Task: estimate the rev-vdW-DF2 result for the reaction Ti(N(CH3)2)3(Cp)* → Ti(N(CH3)2)2(Cp)* + N(CH3)2* on Si-terminated C54-TiSi2(111) (remark: this method missed its lab check).
Answer: activation barrier from the adsorbed reactant 0.73 eV and energy of the transition state relative to the gas-phase reactant -0.51 eV

Q: What does optB88-vdW//rev-vdW-DF2 give for the reaction C2H2* → 2 CH* on Al-terminated θ-CuAl2(001) (remark: the same calculation in rev-vdW-DF2 missed its lab check; the surface itself rearranges)?
A: The activation barrier from the adsorbed reactant is 1.19 eV and the energy of the transition state relative to the gas-phase reactant is -1.06 eV.

Task: estimate the rev-vdW-DF2 result for the dissociation of adsorbed CF3C(O)O into adsorbed CF2C(O)O and F on Ru(0001) (remark: this method missed its lab check).
Answer: activation barrier from the adsorbed reactant 1.01 eV

Task: estimate the RPBE//rev-vdW-DF2 result for dissociation of adsorbed HCl into Cl* and H* on Ir(111) at a Cl precoverage of 6.8 nm⁻² (1.03 nm² of surface per periodic cell) (remark: an adsorbed state may be short-lived).
Answer: activation barrier from the adsorbed reactant 0.41 eV

Task: estimate the RPBE//rev-vdW-DF2 result for the ligand detachment step Mo((CH3)3CN)2(ad) → Mo((CH3)3CN)(ad) + (CH3)3CN(ad) on the (111) facet of Mo.
Answer: activation barrier from the adsorbed reactant 1.29 eV

Task: estimate the r²SCAN+rVV10//rev-vdW-DF2 result for the reaction cyclo[CH(O)CHCHCHCH]* → (Cp)* + O* on Rh(111) precovered with 9.9 O per nm² (1.01 nm² of surface per periodic cell) (remark: the same calculation in rev-vdW-DF2 missed its lab check on clean surfaces' barriers; the layer rearranges into a higher form than its reference, and a lower one may exist; the search may have missed a lower arrangement of the layer; the slab's lower magnetic state isn't used).
Answer: activation barrier from the adsorbed reactant 1.33 eV, reverse activation barrier from the separately adsorbed products 1.74 eV and energy of the transition state less that on the clean surface, both relative to the gas 2.62 eV

Task: estimate the RPBE//rev-vdW-DF2 result for the dissociation of adsorbed CHCCH into adsorbed CHC and CH on the Al-terminated RuAl(100) surface.
Answer: activation barrier from the adsorbed reactant 1.65 eV

Task: estimate the rev-vdW-DF2 result for the surface dissociation step CH3CH(CH3)NH2* + * → CH3CH(CH3)NH* + H* on Al/Ni-terminated NiAl(110) (remark: this method missed its lab check).
Answer: activation barrier from the adsorbed reactant 1.07 eV and energy of the transition state relative to the gas-phase reactant -0.08 eV

Task: estimate the RPBE//rev-vdW-DF2 result for SiCl3N(CH3)2* → N(CH3)2* + SiCl3* on Ru/Si-terminated RuSi(110) with the CsCl structure (remark: only an estimate, as no saddle converged; the reactant is unbound in this method, so this means little).
Answer: activation barrier from the adsorbed reactant 1.66 eV

Q: What does rev-vdW-DF2 give for SiF2I2(ads) → SiFI2(ads) + F(ads) on Si-terminated NbSi2(10-12) (remark: this method missed its lab check; a lower path, on which other bonds change too, may exist; DFT didn't follow the whole path)?
A: The activation barrier from the adsorbed reactant is 0.68 eV and the energy of the transition state relative to the gas-phase reactant is 0.13 eV.

Task: estimate the r²SCAN+rVV10//rev-vdW-DF2 result for the reaction AlCpCl* → AlCl* + (Cp)* on Al/Co-terminated CoAl(110) (remark: the same calculation in rev-vdW-DF2 missed its lab check; the slab's lower magnetic state isn't used).
Answer: activation barrier from the adsorbed reactant 0.59 eV

Q: What does RPBE//rev-vdW-DF2 give for the reaction Ti(N(CH3)2)(NH2)(Cp)* → Ti(HN(CH3)2)Cp(NH)* on N/Ti-terminated TiN(100) (remark: further bonds break past the saddle)?
A: The activation barrier from the adsorbed reactant is 1.68 eV.

Q: What does optB88-vdW//rev-vdW-DF2 give for the reaction vtms* → Si(CH3)2(CHCH2)* + CH3* on Cu(111) (vtms: vinyltrimethylsilane, SiC5H12) (remark: the same calculation in rev-vdW-DF2 missed its lab check)?
A: The activation barrier from the adsorbed reactant is 1.54 eV and the energy of the transition state relative to the gas-phase reactant is 0.88 eV.

Task: estimate the RPBE//rev-vdW-DF2 result for the surface reaction CH2NH2* → CH2* + NH2* on the Si termination of TiSi(210) indexed with b < c < a.
Answer: activation barrier from the adsorbed reactant 1.03 eV

Task: estimate the rev-vdW-DF2 result for the reaction RhF2* → RhF* + F* on Al/Rh-terminated RhAl(110) (remark: this method missed its lab check; further bonds break past the saddle).
Answer: activation barrier from the adsorbed reactant 0.46 eV

Q: What does r²SCAN+rVV10//rev-vdW-DF2 give for the reaction SiH2CH3* → CH3* + SiH2* on Co/Si-terminated CoSi2(110) (remark: the same calculation in rev-vdW-DF2 missed its lab check)?
A: The activation barrier from the adsorbed reactant is 1.15 eV.

Task: estimate the r²SCAN+rVV10//rev-vdW-DF2 result for the dissociation step *CHCHC → *CHC + *CH on the (111) facet of Al3Sc terminated by both Al and Sc (remark: the same calculation in rev-vdW-DF2 missed its lab check; the saddle has no imaginary mode on a rigid slab).
Answer: activation barrier from the adsorbed reactant 1.39 eV

Task: estimate the optB88-vdW//rev-vdW-DF2 result for the surface step SiCl3OC(CH3)(CHC(CH3)(O))* → acac* + SiCl3* on the Co/Si-terminated CoSi(100) surface (acac: acetylacetonate) (remark: the same calculation in rev-vdW-DF2 missed its lab check; a lower, chelated state may have been missed; only an estimate, as no saddle converged).
Answer: activation barrier from the adsorbed reactant 0.76 eV

Q: What does RPBE//rev-vdW-DF2 give for the decomposition of adsorbed SiClN(C(CH3)(NCH(CH3)2))(CH(CH3)2) to adsorbed SiN(C(CH3)(NCH(CH3)2))(CH(CH3)2) and an adsorbed chlorine atom on the Ni/Si-terminated (111) surface of NiSi (remark: the surface itself rearranges)?
A: The activation barrier from the adsorbed reactant is 0.40 eV.

Q: What does optB88-vdW//rev-vdW-DF2 give for cleavage of C2H4* into 2 CH2* on Si-terminated MoSi2(112) in its tetragonal phase (remark: the same calculation in rev-vdW-DF2 missed its lab check)?
A: The activation barrier from the adsorbed reactant is 1.62 eV and the energy of the transition state relative to the gas-phase reactant is 0.33 eV.

Q: What does r²SCAN+rVV10//rev-vdW-DF2 give for dissociation of adsorbed WOCl4 into WOCl3* and Cl* on Si-terminated t-WSi2(112) (tetragonal) (remark: the same calculation in rev-vdW-DF2 missed its lab check; the barrier may be too low, as DFT didn't follow the whole path; the saddle is mainly another motion than the bond's breaking)?
A: The activation barrier from the adsorbed reactant is 0.26 eV and the energy of the transition state relative to the gas-phase reactant is -2.30 eV.

Task: estimate the RPBE//rev-vdW-DF2 result for the surface dissociation step Al(CH2CHCH2)I* + * → Al(CH2CHCH2)* + I* on Al/Ir-terminated IrAl(110) (remark: DFT didn't follow the whole path).
Answer: activation barrier from the adsorbed reactant 0.48 eV

Q: What does RPBE//rev-vdW-DF2 give for the reaction cyclo[CCCHCHCH]* → CHCHCHCC* on Mo/N-terminated β-Mo2N(001)?
A: The activation barrier from the adsorbed reactant is 1.26 eV.

Q: What does optB88-vdW//rev-vdW-DF2 give for the splitting of surface-bound Si2H6 into 2 surface-bound SiH3 fragments on silicon-terminated Mo3Si(110) (remark: the same calculation in rev-vdW-DF2 missed its lab check; an adsorbate has partly split; an earlier saddle may be higher)?
A: The activation barrier from the adsorbed reactant is 0.10 eV.

Task: estimate the optB88-vdW//rev-vdW-DF2 result for the reaction Ta((CH3)3CN)(CH3NCH2)(N(CH3)2)2* → Ta((CH3)3CN)(N(CH3)2)2* + CH3NCH2* on N-terminated ε-TaN(10-11) (remark: the same calculation in rev-vdW-DF2 missed its lab check).
Answer: activation barrier from the adsorbed reactant 0.26 eV

Task: estimate the optB88-vdW//rev-vdW-DF2 result for the reaction SiH3N(C(CH3)(NCH3))(CH3)* → Me-amd* + SiH3* on Sc/Si-terminated ScSi(010) (axes c < a < b) (Me-amd: N,N'-dimethylacetamidinate) (remark: the same calculation in rev-vdW-DF2 missed its lab check; it probably has a faster way to split).
Answer: activation barrier from the adsorbed reactant 0.18 eV and energy of the transition state relative to the gas-phase reactant -2.28 eV

Q: What does r²SCAN+rVV10//rev-vdW-DF2 give for the step with initial state cyclo[CCH(O)CHCCHCH]* and final state CHCCHCHCCHO* on W (110) (remark: the same calculation in rev-vdW-DF2 missed its lab check)?
A: The activation barrier from the adsorbed reactant is 0.24 eV.

Q: What does rev-vdW-DF2 give for scission of SiClF* into SiCl* and F* on the (100) face of the δ phase of Ni2Si terminated by Ni (axes b < a < c) (remark: this method missed its lab check)?
A: The activation barrier from the adsorbed reactant is 1.04 eV.